Formula; Symmetry; Case; Functional; Formation energy with Fermi level at valence band top (charge 0) [eV]; Formation energy with Fermi level at valence band top (charge -1) [eV]; Formation energy with Fermi level at valence band top (charge -2) [eV]; Formation energy with Fermi level at valence band top (charge -3) [eV]
La2O2Te; I4/mmm, tetragonal; vacant lanthanum site, defect formation energy minimized over growth conditions; r²SCAN with HSE06 band edges; 4.23; 4.25; 4.32; 4.47